According to vdW-DF2, a neutral Ga vacancy (V_Ga) (5-fold site) in La2Au4Ga3Sb (P-4m2, #115) (30-atom cell, from the pure elements) (remark: doubtful: it includes the strain energy of another functional's geometry) has an energy of formation of -0.55 eV.
At the DFT-PBEsol level, substitutional Cr on the Pd site (Cr_Pd) in merenskyite (palladium ditelluride) (1 in 9) shows a N(E) within ~0.4 eV of E_F of 0.466 states/eV per atom, a spin polarization near the Fermi level of 2.10 %, a net magnetic moment of the simulation cell (spin only) of 2.958 μB and a largest local magnetic moment (spin contribution) of 2.859 μB.
At the BEEF-vdW level, La6As3TeSe2 (P-1) shows a N(E) within ~0.4 eV of E_F of 0.507 states/eV per atom.
According to DFT (LDA), Ge substituting for Ga in Hf3Ta2Ga3 (P63/mcm) (1 in 12) (remark: doubtful: it includes the strain energy of another functional's geometry) has an energy of substitution of -0.78 eV.